Relaxed structures from a DFT study of interstitial O near the interface of amorphous Al2O3 on amorphous InGa3Zn2O8

They can include metastable forms and reference structures, such as a clean host or a free molecule. Learned potentials proposed many of the starting structures, and made any amorphous part.

A periodic cell (Al52Ga30In10O159Zn20), relaxed in r2SCAN:
271
Lattice="11 0 0 0 11 0 0 0 25.3497" pbc="T T T"
Ga 8.35 3.909 0.234
O 7.849 9.371 0.221
O 0.265 9.902 0.272
In 2.494 3.909 0.434
Zn 7.553 0.326 0.701
Zn 3.585 0.683 0.68
O 5.596 7.197 0.735
Ga 9.572 9.087 0.921
Ga 5.525 5.235 0.957
Ga 3.419 7.347 0.997
O 5.772 3.195 1.205
O 3.668 5.474 1.155
O 8.938 5.468 1.156
O 1.498 7.729 1.191
In 10.971 6.189 1.251
O 8.967 2.827 1.613
O 2.976 2.296 1.666
Zn 10.913 2.858 1.705
O 3.287 10.086 1.694
O 0.346 0.977 1.763
Zn 1.43 9.728 1.884
O 8.974 10.559 2.11
O 6.258 0.357 2.167
O 0.782 4.457 2.318
O 9.858 7.799 2.328
Ga 6.04 2.101 2.615
O 6.006 5.508 2.789
Zn 8.297 6.402 2.775
O 3.92 7.821 2.77
O 7.255 7.998 3.1
Ga 10.265 0.372 3.164
Zn 8.692 3.69 3.277
Ga 5.616 7.287 3.309
Ga 2.829 2.023 3.447
Ga 3.854 9.848 3.415
In 7.278 10.017 3.442
O 0.379 9.838 3.587
O 4.649 2.549 3.857
O 7.281 2.462 3.931
Zn 4.783 4.581 3.906
O 0.959 6.716 3.852
Ga 10.731 8.075 3.943
O 2.891 0.346 4.088
Ga 1.27 4.811 4.067
O 10.019 1.878 4.263
O 8.716 5.248 4.314
Zn 2.802 7.135 4.323
O 5.417 9.761 4.37
O 1.759 2.946 4.577
O 3.109 5.209 4.669
O 8.687 10.697 4.858
O 2.949 8.918 5.024
O 5.139 7.218 5.138
Zn 1.625 10.375 5.088
Ga 8.324 1.537 5.197
Ga 5.494 2.453 5.555
O 5.899 4.263 5.617
O 10.095 8.025 5.638
O 0.537 4.712 5.814
Zn 10.719 2.92 5.856
Ga 4.623 8.858 5.95
O 6.659 1.136 6.071
In 7.809 4.976 6.234
Zn 4.798 5.866 6.405
O 8.774 2.876 6.479
In 2.463 3.876 6.519
Zn 10.771 6.33 6.597
In 9.117 9.576 6.621
O 4.059 2.435 6.736
O 0.628 10.352 6.67
O 4.551 10.446 6.976
O 7.094 9.17 7.143
O 0.994 2.494 7.428
Ga 6.33 10.823 7.361
O 9.2 5.77 7.467
O 1.344 7.086 7.474
O 6.321 6.031 7.613
Zn 1.577 0.637 7.733
Ga 0.908 8.8 7.713
O 3.64 5.106 7.753
O 4.228 8.043 7.766
O 8.886 0.275 7.933
Ga 4.48 1.931 8.451
In 8.094 2.198 8.475
O 10.161 8.988 8.456
O 6.161 1.171 8.681
Zn 2.889 6.723 8.695
In 6.21 7.835 8.713
Ga 3.89 9.781 8.661
O 3.189 0.732 8.883
O 7.183 4.009 8.943
Ga 5.498 4.837 8.934
O 2.069 9.492 8.917
Ga 0.414 2.727 9.207
Zn 8.886 5.08 9.231
O 9.696 3.185 9.524
O 0.309 0.842 9.625
O 5.528 9.704 9.598
Ga 9.694 10.803 9.591
O 4.544 3.305 9.661
O 7.899 7.408 9.842
O 1.656 3.918 9.879
Ga 9.658 7.895 9.867
O 4.979 6.302 9.969
O 10.296 6.231 10.121
Zn 1.959 0.035 10.355
O 8.302 0.845 10.443
Zn 6.357 0.233 10.546
O 2.308 6.862 10.727
Ga 3.144 3.312 10.858
O 9.948 9.441 10.939
In 0.764 5.346 11.222
O 3.043 9.789 11.315
O 2.514 1.703 11.52
Zn 7.634 6.778 11.624
In 9.294 2.248 11.694
Ga 4.274 6.435 11.698
O 7.95 3.924 11.885
O 5.394 1.075 12.027
Ga 2.182 8.334 11.951
O 10.929 3.494 12.068
O 3.593 4.647 12.067
O 8.604 5.23 12.267
O 5.919 7.079 12.411
Zn 3.831 0.091 12.532
O 10.46 0.779 12.766
Ga 1.189 1.401 12.821
Ga 9.874 9.266 12.817
O 8.38 8.13 12.918
O 0.595 8.328 12.998
O 3.422 7.49 13.053
O 0.641 5.606 13.308
Ga 6.295 1.817 13.437
O 8.129 1.698 13.51
O 2.139 10.975 13.539
Ga 6.628 8.36 13.595
O 6.141 3.651 13.733
Al 7.852 4.336 13.718
Al 0.101 4.003 13.824
Zn 4.259 4.165 13.775
O 6.343 10.129 13.852
O 1.306 2.707 14.04
Al 0.686 7.046 14.276
O 9.445 3.928 14.542
O 9.713 10.005 14.505
Ga 9.418 0.861 14.642
O 7.485 5.717 14.806
Al 3.723 7.502 14.86
O 4.221 5.72 15.025
O 5.521 1.427 15.154
O 5.767 7.663 15.162
O 3.41 9.272 15.189
Al 2.077 10.449 15.195
O 2.071 6.795 15.296
O 10.319 7.273 15.338
Al 6.41 10.89 15.411
O 3.304 3.442 15.479
Al 5.875 5.85 15.683
Al 1.467 2.49 15.815
O 0.788 4.266 15.821
Al 2.514 5.111 15.833
Al 8.752 6.538 15.8
O 10.525 1.874 15.897
O 8.033 0.332 15.989
Al 9.991 8.99 15.984
O 2.316 0.954 16.07
O 0.721 9.645 16.064
Al 4.798 2.741 16.194
O 8.302 8.259 16.156
Al 9.804 3.54 16.362
O 5.825 4.177 16.522
O 5.743 9.822 16.62
Al 6.641 8.259 16.795
Al 4.097 9.316 16.837
O 9.021 5.165 16.918
O 8.12 2.859 16.981
O 4.095 7.598 17.073
O 6.766 6.409 17.208
Al 7.359 4.412 17.385
Al 8.015 1.206 17.522
O 2.614 5.268 17.588
O 4.363 1.978 17.687
O 2.936 10.204 17.687
O 1.601 2.577 17.768
Al 1.195 9.624 17.803
Al 2.744 1.038 17.928
O 10.268 9.123 18.131
O 10.38 3.472 18.192
Al 2.901 6.929 18.162
O 1.468 7.949 18.249
O 6.587 0.634 18.38
Al 1.256 4.325 18.363
O 9.429 0.825 18.511
Al 10.985 1.81 18.541
O 6.935 8.553 18.527
O 0.963 0.227 18.591
O 0.197 5.728 18.598
Al 9.542 5.051 18.961
Al 7.329 6.842 18.965
Al 10.828 7.436 18.97
O 7.587 4.782 19.103
O 9.076 6.862 19.085
Al 5.191 1.57 19.235
Al 6.442 10.074 19.433
Al 9.529 10.255 19.365
O 4.777 9.36 19.644
O 3.451 0.953 19.689
O 3.521 6.78 19.787
O 1.957 4.244 20.084
O 6.027 6.44 20.105
O 6.033 2.913 20.151
O 0.539 1.913 20.255
O 8.038 10.123 20.258
Al 1.062 0.165 20.484
Al 6.213 4.7 20.541
Al 4.969 7.835 20.63
O 2.17 9.748 20.598
O 5.756 0.463 20.656
O 9.862 4.7 20.686
O 0.258 7.496 20.691
Al 3.849 10.48 20.688
Al 3.009 5.492 20.848
O 10.521 10.327 20.786
Al 1.377 3.031 21.263
O 4.44 4.602 21.406
Al 6.64 1.812 21.5
Al 1.798 8.156 21.542
Al 0.116 5.827 21.554
O 6.322 8.61 21.587
O 3.663 8.2 21.884
Al 7.683 9.583 21.911
O 8.321 2.35 21.976
O 7.257 4.884 22.039
O 1.87 6.252 21.95
Al 8.939 4.211 22.151
O 1.079 0.42 22.281
O 2.758 2.452 22.268
O 0.486 3.985 22.41
O 3.976 10.925 22.501
Al 10.7 10.187 22.602
Al 4.199 3.396 22.68
O 9.171 9.062 22.732
O 9.845 6.034 22.78
O 7.175 0.113 22.863
O 5.692 2.464 22.858
O 0.891 8.838 23.042
Al 2.551 0.828 23.058
O 5.065 6.396 23.438
Al 8.518 1.379 23.473
Al 6.638 5.772 23.451
Al 4.274 7.916 23.485
Al 5.443 10.811 23.534
Al 9.309 7.476 23.558
O 10.013 0.487 23.884
O 9.304 3.76 23.946
O 7.637 7.119 24.044
Al 0.069 3.974 24.084
O 5.447 9.146 24.142
O 4.089 3.499 24.438
O 2.944 8.022 24.635
O 2.136 0.562 24.711
Al 5.744 2.603 24.777
O 6.683 4.589 24.833
Al 1.117 8.395 24.785
O 5.157 0.873 24.907
O 7.568 1.927 24.875
O 0.953 5.179 25
O 10.328 7.705 24.994
O 0.542 2.605 25.096
Al 6.635 8.2 25.072
Al 0.427 0.761 25.24

A periodic cell (Al52Ga30In10O159Zn20), relaxed in r2SCAN:
271
Lattice="11 0 0 0 11 0 0 0 25.3497" pbc="T T T"
Ga 8.36 3.903 0.233
O 7.864 9.373 0.223
O 0.278 9.906 0.287
In 2.51 3.905 0.428
Zn 7.555 0.328 0.706
Zn 3.602 0.674 0.683
O 5.617 7.19 0.751
Ga 9.58 9.086 0.927
Ga 5.536 5.232 0.966
Ga 3.42 7.339 1.018
O 5.782 3.19 1.21
O 3.677 5.468 1.162
O 8.932 5.466 1.153
In 10.964 6.189 1.235
O 1.501 7.725 1.198
O 8.969 2.821 1.617
O 2.979 2.291 1.666
Zn 10.916 2.877 1.698
O 3.281 10.103 1.732
O 0.348 0.993 1.767
Zn 1.432 9.7 1.907
O 8.969 10.55 2.13
O 6.257 0.346 2.163
O 0.768 4.48 2.319
O 9.851 7.787 2.324
Ga 6.008 2.084 2.618
O 5.989 5.498 2.809
Zn 8.286 6.385 2.774
O 3.91 7.819 2.789
O 7.248 7.985 3.126
Ga 10.268 0.377 3.152
Zn 8.664 3.639 3.295
Ga 5.604 7.279 3.325
Ga 2.789 2.015 3.446
Ga 3.83 9.864 3.459
In 7.269 10.007 3.452
O 0.352 9.825 3.594
O 4.617 2.532 3.858
Zn 4.747 4.567 3.908
O 0.961 6.738 3.885
O 7.235 2.425 3.96
Ga 10.694 8.063 3.957
O 2.827 0.349 4.121
Ga 1.256 4.835 4.069
O 9.951 1.858 4.257
O 8.697 5.215 4.31
Zn 2.803 7.154 4.376
O 5.407 9.796 4.388
O 1.715 2.964 4.548
O 3.092 5.213 4.7
O 8.626 10.675 4.926
O 2.959 8.942 5.061
Zn 1.577 10.342 5.12
Ga 8.268 1.507 5.24
O 5.127 7.235 5.155
Ga 5.461 2.435 5.557
O 5.869 4.251 5.618
O 9.985 7.961 5.621
Zn 10.688 2.901 5.779
O 0.491 4.702 5.811
Ga 4.664 8.895 5.984
O 6.63 1.163 6.178
In 7.774 4.98 6.211
Zn 4.772 5.863 6.398
O 8.737 2.854 6.516
In 2.394 3.877 6.54
Zn 10.695 6.3 6.6
O 0.465 10.282 6.639
O 3.994 2.453 6.703
In 9.045 9.517 6.658
O 4.564 10.488 7.014
O 6.999 9.102 7.114
O 0.887 2.4 7.33
O 1.296 7.051 7.431
O 9.15 5.707 7.513
Ga 6.359 10.805 7.488
O 6.277 5.991 7.639
Zn 1.469 0.552 7.708
Ga 0.795 8.739 7.707
O 3.603 5.122 7.758
O 4.194 8.07 7.774
O 8.594 0.172 8.076
Ga 4.389 1.91 8.403
In 7.931 2.254 8.484
O 10.066 8.857 8.457
O 6.059 1.211 8.748
Zn 2.839 6.759 8.691
In 6.181 7.815 8.74
Ga 3.844 9.8 8.655
O 1.991 9.542 8.804
O 3.078 0.751 8.866
Ga 0.193 2.684 9.049
Ga 5.338 4.85 8.956
O 7.007 4.013 9.147
Zn 8.639 5.178 9.286
O 9.534 3.214 9.528
O 0.128 0.822 9.561
O 4.355 3.29 9.632
O 1.429 3.894 9.636
O 5.519 9.737 9.573
Ga 9.483 10.894 9.742
O 4.851 6.408 9.931
O 7.793 7.293 9.943
Ga 9.518 7.894 9.925
Zn 1.778 10.955 10.289
O 10.014 6.211 10.441
Zn 6.264 0.265 10.587
O 8.171 0.99 10.577
Ga 2.825 3.142 10.605
O 2.012 6.952 10.561
O 9.81 9.474 10.976
In 0.745 5.351 11.167
O 2.976 9.771 11.224
O 2.311 1.581 11.406
In 9.162 2.562 11.678
Ga 4.649 6.6 11.746
Zn 8.029 6.335 11.8
Ga 2.192 8.267 11.857
O 2.774 4.415 11.967
O 5.292 1.016 12.091
O 0.017 3.48 12.058
O 4.21 4.773 12.072
O 8.236 4.445 12.167
Zn 3.638 0.133 12.447
O 6.263 7.048 12.398
O 10.289 0.964 12.792
Ga 1.046 1.491 12.786
Ga 9.938 9.19 12.85
O 3.562 7.534 12.934
O 8.637 7.87 13.023
O 0.679 8.359 13.007
O 0.539 5.666 13.282
Ga 6.233 1.793 13.436
O 1.989 0.016 13.491
O 8.083 2.046 13.623
Ga 6.893 8.307 13.608
O 6.1 3.605 13.765
Al 0.171 4.045 13.827
O 6.668 10.097 13.82
Zn 4.271 4.133 13.866
Al 7.879 4.075 13.858
O 1.356 2.735 14.047
Al 0.71 7.067 14.269
O 9.767 10.029 14.484
Ga 9.472 0.927 14.601
O 9.564 3.975 14.611
O 7.553 5.618 14.805
Al 3.797 7.523 14.789
O 4.271 5.739 15.032
O 5.841 7.644 15.097
O 3.444 9.308 15.101
Al 2.076 10.474 15.138
O 5.562 1.355 15.165
O 2.148 6.806 15.201
O 10.404 7.292 15.399
Al 6.535 10.86 15.375
O 3.361 3.443 15.501
Al 5.939 5.827 15.651
Al 8.832 6.509 15.75
Al 1.524 2.502 15.817
Al 2.578 5.146 15.843
O 10.594 1.892 15.918
O 0.886 4.297 15.855
O 8.128 0.371 15.965
O 2.373 0.956 16.045
Al 10.025 9.009 15.989
O 8.325 8.234 16.095
O 0.763 9.662 16.052
Al 4.865 2.711 16.188
Al 9.882 3.561 16.392
O 5.879 4.155 16.51
O 5.804 9.81 16.554
Al 4.139 9.358 16.749
Al 6.666 8.232 16.763
O 9.075 5.188 16.944
O 8.18 2.882 16.978
O 4.139 7.648 17.029
O 6.78 6.397 17.197
Al 7.405 4.433 17.382
Al 8.077 1.226 17.512
O 2.675 5.315 17.592
O 4.416 1.972 17.683
O 3.002 10.21 17.667
O 1.664 2.583 17.765
Al 1.254 9.64 17.779
Al 2.798 1.04 17.917
O 10.296 9.137 18.102
O 10.444 3.486 18.199
Al 2.97 6.979 18.155
O 1.514 7.97 18.238
Al 1.309 4.348 18.343
O 6.641 0.635 18.352
O 9.478 0.836 18.514
Al 0.043 1.816 18.528
O 6.972 8.559 18.489
O 1.019 0.23 18.581
O 0.243 5.747 18.594
Al 9.585 5.075 18.955
Al 7.368 6.853 18.954
Al 10.871 7.453 18.956
O 7.626 4.799 19.101
O 9.115 6.884 19.087
Al 5.242 1.576 19.229
Al 6.488 10.081 19.401
Al 9.565 10.258 19.355
O 3.504 0.956 19.681
O 4.837 9.365 19.666
O 3.568 6.805 19.786
O 6.072 2.928 20.142
O 1.996 4.255 20.072
O 6.07 6.457 20.102
O 0.587 1.913 20.246
O 8.072 10.103 20.246
Al 1.101 0.167 20.478
Al 6.252 4.715 20.535
O 5.816 0.478 20.641
O 2.216 9.755 20.596
O 9.894 4.715 20.679
O 0.296 7.514 20.68
Al 5.014 7.844 20.653
Al 3.892 10.49 20.685
Al 3.045 5.506 20.832
O 10.559 10.329 20.775
Al 1.409 3.044 21.251
O 4.474 4.616 21.4
Al 6.672 1.832 21.497
Al 0.144 5.845 21.542
Al 1.834 8.165 21.542
O 6.358 8.594 21.631
O 1.9 6.257 21.938
O 3.694 8.202 21.898
Al 7.713 9.586 21.908
O 8.352 2.355 21.979
O 7.287 4.891 22.041
Al 8.974 4.225 22.15
O 1.112 0.42 22.276
O 2.786 2.459 22.261
O 0.507 3.985 22.403
O 4.014 10.938 22.495
Al 10.732 10.191 22.596
Al 4.225 3.408 22.674
O 9.203 9.068 22.727
O 9.874 6.046 22.771
O 7.203 0.111 22.868
O 5.718 2.476 22.855
O 0.921 8.843 23.045
Al 2.582 0.834 23.055
Al 8.541 1.374 23.473
Al 6.66 5.771 23.456
O 5.086 6.394 23.456
Al 4.293 7.913 23.503
Al 5.472 10.806 23.539
Al 9.327 7.482 23.554
O 10.042 0.49 23.882
O 9.326 3.776 23.949
Al 0.092 3.975 24.078
O 7.66 7.116 24.053
O 5.459 9.147 24.164
O 4.105 3.501 24.433
O 2.157 0.562 24.707
O 2.961 8.021 24.653
Al 5.762 2.61 24.775
O 6.692 4.58 24.834
Al 1.133 8.399 24.79
O 5.175 0.877 24.906
O 7.589 1.928 24.874
O 0.971 5.181 24.996
O 10.344 7.711 24.991
O 0.561 2.608 25.097
Al 6.652 8.194 25.081
Al 0.449 0.762 25.243

A periodic cell (Al52Ga30In10O159Zn20), relaxed in r2SCAN:
271
Lattice="11 0 0 0 11 0 0 0 25.3497" pbc="T T T"
Ga 8.349 3.908 0.229
O 7.851 9.376 0.223
O 0.268 9.904 0.281
In 2.505 3.899 0.423
Zn 7.542 0.329 0.709
Zn 3.598 0.671 0.675
O 5.603 7.195 0.75
Ga 9.57 9.089 0.923
Ga 5.529 5.235 0.957
Ga 3.415 7.337 1.008
O 5.776 3.191 1.202
O 3.67 5.466 1.156
O 8.93 5.463 1.165
In 10.963 6.189 1.248
O 1.494 7.724 1.197
O 8.962 2.821 1.609
O 2.977 2.286 1.665
Zn 10.908 2.867 1.688
O 3.278 10.096 1.721
O 0.345 0.987 1.758
Zn 1.426 9.702 1.897
O 8.962 10.553 2.132
O 6.251 0.351 2.18
O 0.762 4.461 2.323
O 9.843 7.796 2.324
Ga 6.018 2.097 2.616
O 5.986 5.501 2.802
Zn 8.281 6.402 2.771
O 3.902 7.812 2.785
Ga 10.268 0.377 3.149
O 7.238 7.991 3.123
Zn 8.672 3.678 3.27
Ga 5.597 7.28 3.326
Ga 2.8 2.01 3.445
Ga 3.831 9.853 3.445
In 7.264 10.009 3.466
O 0.355 9.828 3.589
O 4.623 2.544 3.858
O 7.255 2.459 3.94
Zn 4.745 4.58 3.904
O 0.923 6.714 3.873
Ga 10.685 8.07 3.959
O 2.851 0.343 4.119
Ga 1.24 4.808 4.075
O 9.983 1.856 4.269
O 8.703 5.237 4.309
Zn 2.767 7.133 4.337
O 5.396 9.758 4.395
O 1.73 2.94 4.571
O 3.078 5.205 4.679
O 8.633 10.681 4.924
O 2.925 8.915 5.039
Zn 1.578 10.354 5.108
Ga 8.286 1.523 5.204
O 5.124 7.21 5.16
Ga 5.461 2.453 5.556
O 5.877 4.261 5.626
O 10.009 7.998 5.636
Zn 10.69 2.888 5.842
O 0.495 4.687 5.822
Ga 4.596 8.844 5.973
O 6.623 1.143 6.099
In 7.791 4.98 6.212
Zn 4.775 5.854 6.42
O 8.736 2.856 6.499
In 2.415 3.86 6.528
Zn 10.72 6.317 6.59
O 4.022 2.43 6.732
In 9.097 9.574 6.687
O 0.516 10.311 6.657
O 4.512 10.441 6.991
O 7.063 9.158 7.196
O 0.932 2.423 7.414
O 1.331 7.061 7.408
Ga 6.293 10.809 7.369
O 9.173 5.713 7.492
Zn 1.534 0.565 7.723
O 6.291 6.003 7.656
Ga 0.835 8.747 7.713
O 3.606 5.089 7.752
O 4.194 8.033 7.791
O 8.821 0.255 8.075
Ga 4.435 1.913 8.442
In 8.018 2.223 8.483
O 10.115 8.868 8.459
O 6.113 1.158 8.691
Zn 2.839 6.703 8.694
Ga 3.843 9.775 8.669
In 6.167 7.815 8.781
O 2 9.573 8.825
O 3.134 0.748 8.902
Ga 5.44 4.831 8.951
O 7.115 3.997 9.107
Ga 0.329 2.721 9.169
Zn 8.766 5.145 9.28
O 9.627 3.22 9.549
O 5.465 9.683 9.621
O 0.208 0.89 9.739
O 4.497 3.291 9.655
O 1.555 3.955 9.764
Ga 9.566 10.929 9.774
O 7.818 7.345 9.934
Ga 9.555 7.913 9.916
O 4.852 6.274 9.991
Zn 1.853 0.035 10.334
O 10.11 6.233 10.332
Zn 6.3 0.202 10.54
O 8.196 0.994 10.575
O 2.015 6.969 10.553
Ga 3.034 3.357 10.74
O 9.847 9.493 10.984
In 0.761 5.383 11.201
O 2.914 9.795 11.292
O 2.419 1.773 11.482
In 9.115 2.626 11.67
Zn 7.845 6.405 11.707
Ga 4.447 6.337 11.801
Ga 2.149 8.268 11.869
O 5.248 0.91 12
O 3.32 4.74 11.953
O 0.045 3.478 12.103
O 8.367 4.602 12.075
O 6.079 7.024 12.339
Zn 3.568 0.167 12.479
Ga 1.005 1.653 12.729
Ga 9.87 9.135 12.847
O 10.213 1.154 12.937
O 3.454 7.463 12.945
O 8.503 7.911 12.923
O 0.618 8.339 13.016
O 0.633 5.673 13.318
Ga 6.096 1.718 13.362
O 7.78 2.373 13.439
O 1.87 0.126 13.476
Ga 6.757 8.297 13.526
O 6.03 4.493 13.579
O 5.153 3.34 13.699
Zn 3.294 3.978 13.716
Al 7.966 4.211 13.748
O 6.652 10.097 13.775
Al 0.175 4.088 13.891
O 1.527 2.874 14.014
Al 0.662 7.094 14.324
O 9.769 10.012 14.467
O 9.565 3.9 14.579
Ga 9.622 0.881 14.709
O 7.674 5.714 14.725
Al 3.712 7.497 14.778
O 4.065 5.682 14.929
O 5.742 7.536 15
O 3.374 9.325 15.047
O 5.559 1.306 15.134
Al 5.865 5.619 15.133
Al 2.015 10.514 15.104
O 2.054 6.897 15.33
Al 6.567 10.839 15.343
O 10.316 7.319 15.413
O 3.229 3.473 15.694
O 0.812 4.333 15.837
O 8.155 0.456 15.895
O 10.676 1.92 15.931
Al 1.567 2.559 15.871
Al 2.534 5.218 15.922
Al 8.72 6.594 15.871
O 2.371 0.978 16.024
Al 9.972 9.022 16.011
O 0.716 9.716 16.049
Al 4.832 2.734 16.071
O 8.236 8.334 16.085
O 5.918 4.148 16.28
Al 9.889 3.603 16.394
O 5.777 9.774 16.463
Al 6.533 8.139 16.712
Al 4.102 9.393 16.68
O 9.105 5.198 16.93
O 8.18 2.925 16.969
O 4.147 7.687 17.023
O 6.89 6.375 17.121
Al 7.365 4.511 17.286
Al 8.066 1.273 17.487
O 4.455 1.999 17.619
O 2.994 10.235 17.644
O 2.635 5.363 17.656
O 1.664 2.6 17.794
Al 1.242 9.669 17.765
Al 2.827 1.072 17.895
O 10.265 9.15 18.08
O 10.447 3.498 18.206
Al 2.969 7.035 18.169
O 1.498 8.007 18.244
O 6.642 0.615 18.289
Al 1.292 4.365 18.404
O 6.88 8.532 18.439
O 9.465 0.851 18.484
Al 0.042 1.828 18.532
O 1.003 0.24 18.585
O 0.222 5.761 18.622
Al 9.55 5.084 18.935
Al 7.345 6.854 18.909
O 7.594 4.806 19.047
Al 10.851 7.47 18.954
O 9.094 6.904 19.064
Al 5.262 1.593 19.177
Al 6.468 10.066 19.344
Al 9.546 10.273 19.335
O 3.53 0.984 19.637
O 4.822 9.376 19.674
O 3.554 6.83 19.798
O 6.073 2.938 20.119
O 1.984 4.262 20.104
O 6.055 6.462 20.077
O 8.047 10.062 20.202
O 0.572 1.922 20.252
Al 1.074 0.174 20.479
Al 6.254 4.725 20.506
O 5.83 0.491 20.597
O 2.213 9.785 20.597
O 9.864 4.732 20.666
O 0.278 7.545 20.678
Al 5.004 7.852 20.652
Al 3.892 10.526 20.662
Al 3.036 5.523 20.842
O 10.527 10.347 20.767
Al 1.39 3.047 21.269
O 4.465 4.621 21.394
Al 6.662 1.843 21.475
Al 0.118 5.866 21.523
Al 1.825 8.181 21.539
O 6.341 8.576 21.649
O 1.873 6.269 21.933
O 3.677 8.204 21.901
Al 7.696 9.577 21.88
O 8.343 2.357 21.975
O 7.276 4.896 22.027
Al 8.967 4.233 22.146
O 1.092 0.425 22.277
O 2.771 2.461 22.264
O 0.47 3.986 22.402
O 4.015 10.956 22.474
Al 10.711 10.193 22.592
Al 4.217 3.409 22.663
O 9.185 9.07 22.715
O 7.192 0.104 22.847
O 5.709 2.474 22.84
O 9.857 6.057 22.76
Al 2.571 0.831 23.048
O 0.906 8.852 23.041
Al 6.648 5.774 23.444
Al 8.52 1.362 23.461
O 5.072 6.393 23.461
Al 4.282 7.915 23.5
Al 5.466 10.807 23.528
Al 9.311 7.488 23.551
O 10.024 0.485 23.878
O 9.311 3.794 23.951
Al 0.076 3.98 24.081
O 7.647 7.116 24.054
O 5.441 9.153 24.166
O 4.1 3.498 24.425
O 2.946 8.019 24.648
O 2.151 0.557 24.701
Al 5.755 2.608 24.766
O 6.684 4.584 24.827
Al 1.119 8.396 24.784
O 5.17 0.875 24.899
O 7.579 1.922 24.866
O 0.961 5.178 25.004
O 10.331 7.711 24.99
O 0.552 2.604 25.087
Al 6.638 8.198 25.076
Al 0.44 0.758 25.233
